DFT results

Q: What does DFT (r2SCAN) give for the (131) surface of HfZr2C2 (space group No. 15)?
A: The work function φ is 3.50 eV.